According to SG4, a neutral vacancy on the In sublattice (site 3 of 5) in GeIn7Sr2 (space group P-4m2) (30-atom supercell) has a density of states within about 0.4 eV of the Fermi level of 0.408 states/eV per atom. According to GGA-PBEsol, S3SeTi5 (space group Cm) has a density of states within about 0.4 eV of the Fermi level of 0.725 states/eV per atom and an energy of mixing from Ti5Se4 and Ti5S4 in the I4/m structure of 1.717 meV/atom. At the PET-OMat-S (machine-learned potential) level, Ni4PdSc (space group F-43m) shows a volume of 12.9 Å³ per atom. According to GGA-PBEsol, IO2PbSb (space group Cmcm) has a volume of 21.3 Å³ per atom. At the r2SCAN+SOC level, IPtSr2 (space group P2_1/m) shows a density of states within about 0.2 eV of the Fermi level of 0.426 states/eV per atom. According to r2SCAN+D3(BJ), Ag2AlBa (space group R-3m) has a formation energy of -0.22 eV per atom. At the PBEsol+D3(BJ) level, the (110) surface of AuCaNSr (space group Cmcm) (thickness t = 10.8 Å) shows an electron affinity of 1.52 eV. According to r2SCAN+D3(BJ), a neutral vacancy on the Ca sublattice in CaMo2O4 (space group Cmcm) (42-atom supercell) has a density of states within about 0.4 eV of the Fermi level of 0.272 states/eV per atom. According to LDA, MgNiSc2 (space group P4/mmm) (remark: doubtful: it includes the strain energy of another functional's geometry) has a formation energy of -0.27 eV per atom. According to HSE, a (100) thin film of Ir2P2Y (thickness: approx. 8 Å, indexing: ordered cell, substitution: Rh for outermost Ir) has a density of states within about 0.2 eV of the Fermi level of 0.240 states/eV per atom. At the LDA level, L12 GeNi3 shows a density of states within about 0.4 eV of the Fermi level of 0.692 states/eV per atom. At the r²SCAN level, a neutral vacancy on the S sublattice in Mg2SSe4Zn3 (space group R3m) (40-atom supercell) shows a mean outward shift of the defect site's first shell of neighbours of -0.034 Å and a largest shift of a host atom of 0.671 Å. At the r²SCAN level, the (010) surface of Cd3HgSe4 (space group Pmn21) (14.9 Å film) shows an electron affinity of 4.76 eV. According to r2SCAN+SOC, a neutral vacancy on the Nb sublattice (site 2 of 3) in C7Hf3Nb3Ti (space group Cm) (42-atom cell, μi = μi(pure element)) (remark: doubtful: it includes the strain energy of another functional's geometry) has a formation energy of 6.24 eV. According to GGA-PBEsol, Te substituting for I (3-fold site) in EuI2 (space group Pbca) (1 in 16) has a lattice constant a of 7.676 Å, a lattice constant b of 14.55 Å, a lattice constant c of 8.090 Å, a mean distance from the doped site to its 3 nearest neighbours of 3.083 Å and a change in volume per atom of -1.639 %. According to optB88-vdW, Sn substituting for In (4-fold site) in CaIn5O8 (space group F-43m) (1 in 20) (remark: doubtful: it includes the strain energy of another functional's geometry) has a substitution energy of 0.11 eV. According to GFN1-xTB (tight binding), a neutral Se vacancy (site 2 of 7) in NbW3SSe7 (space group Pm) (24-atom cell) has a density of states within about 0.4 eV of the Fermi level of 0.501 states/eV per atom. According to GGA-PBEsol, a neutral vacancy on the In sublattice (next to 4 Au, 3 Sb and 3 Sn) in Au4In3Sb4Sn (space group Cm) (36-atom cell, μi = μi(pure element)) has a formation energy of 0.31 eV. According to GGA-PBEsol, a Li dopant on a Cu site in melilite-type CuO7Si2Sr2 (site fraction 1/4) has a net spin moment of the cell of 4 μB and a largest spin moment on one atom of 0.738 μB. At the r2SCAN-L level, CaInMg (space group P4/nmm) (remark: doubtful) shows a density of states within about 0.2 eV of the Fermi level of 0.437 states/eV per atom. At the LDA level, Ni2Pd5 (space group I4/mmm) shows a magnetic moment of 0.35 μB per atom. According to HSE, Ni substituting for Ga in Ga2Al5P7 (space group Imm2) (1 in 4) (remark: doubtful: the moment doesn't fit the electron count, so bands are partly filled on this k-mesh) has a calculated widest gap near the Fermi level of 0.328 eV, a calculated gap between filled and empty levels of 0.000 eV, a net spin moment of the cell of 2 μB and a largest spin moment on one atom of 1.257 μB. According to HSE06+D3, a freestanding sheet of InSbSe3 (space group P3m1) (layer number N = 1) has a mean distance to the nearest neighbour of 2.750 Å, a height between the outermost atoms of 6.515 Å and a lattice constant a of 3.989 Å. At the TM level, the neutral Sr self-interstitial in AsGeRu2Sr (space group I4mm) (25-atom cell, μi = μi(pure element)) (remark: doubtful: it includes the strain energy of another functional's geometry) shows a formation energy of 4.50 eV. At the r2SCAN+rVV10 level, the (100) surface of CoPt2Rh6 (space group C2/m) (thickness t = 21.6 Å) shows a work function of 4.76 eV. At the GGA-PBEsol level, a C dopant on an O site in LiNbO3-type zinc tin trioxide (space group R3c) (site fraction 1/24) shows a calculated widest gap near the Fermi level of 0.407 eV and a calculated gap between filled and empty levels of 0.407 eV. Experiment gives undoped ZnSnO3 (R3c) a band gap of 3.4 eV. At the GGA-PBEsol level, MoW7 (space group R-3m) shows a density of states within about 0.4 eV of the Fermi level of 0.559 states/eV per atom. At the r²SCAN level, a (010) film of Rh3CuZn2 (about 13 Å thick ({110} on the underlying cubic axes), with Ni for the outermost Cu) shows a density of states within about 0.2 eV of the Fermi level of 0.837 states/eV per atom, a spin polarisation near the Fermi level of -29.04 % and a largest spin moment on one atom of 1.125 μB. At the r2SCAN+SOC level, the (010) surface of Pt6AuCu5 (space group Immm) (10.9 Å film) (remark: doubtful: it includes the strain energy of another functional's geometry) shows a surface energy of 2.10 J/m². At the HSE level, the (110) surface of Fe3RuTi4 (space group P4/mmm) (thickness t = 10.4 Å) shows a calculated band gap of 0.00 eV. According to HSE06+BSE, H6Li2O3S (space group Amm2) has a refractive index at 589 nm with excitons of 1.925. At the r²SCAN level, a Sn dopant on a Ga site in Co3GaHf3 (space group Cmcm) (site fraction 1/6) shows a lattice constant a of 3.977 Å, a lattice constant b of 9.108 Å, a lattice constant c of 12.07 Å, a mean distance from the doped site to its 4 nearest neighbours of 2.515 Å and a change in volume per atom of 1.027 %.